Calculated properties

Formula  Symmetry  Case  Functional  Remark  Formation enthalpy [eV atom⁻¹]
FrRb2TaTe4  P-42m  ordered P222 structure with 67% unlike-atom pairs  PET-MAD-S 1.6 (machine-learned potential)  -  -0.96
Heusler NbCo2Al  Fm-3m  -  hybrid DFT (HSE06)  doubtful: it includes the strain energy of another functional's geometry  -0.56
Fe2Pd3Au  P4/mmm  spins ferromagnetic  DFT-PBEsol  -  -0.06
CdIn2S4  R3m  -  r²SCAN+D3(BJ)  -  -0.75
MgSc2Ge2  P4/mbm  -  OFR2  doubtful: it includes the strain energy of another functional's geometry  -0.75
RbNaAg2Te2  P-3m1  -  r²SCAN+rVV10  doubtful: it includes the strain energy of another functional's geometry  -0.69
In6AsSb5  Pmmm  -  hybrid DFT (HSE06)  doubtful: it includes the strain energy of another functional's geometry  0.11
Zr3Ni4Zn2  C2/m  -  vdW-DF2  doubtful: it includes the strain energy of another functional's geometry  -0.35
HgMg3Se3Te  P3m1  -  DFT (r2SCAN)  -  -1.10
CSe2  Pa-3  -  rev-vdW-DF2  -  1.48
Sr3Au2Sn3Pb  P1  P1 order with 50% unlike pairs  hybrid DFT (HSE06)  doubtful: it includes the strain energy of another functional's geometry  -0.61
Ca3Y  P4/nmm  -  optB88-vdW  doubtful: it includes the strain energy of another functional's geometry  0.04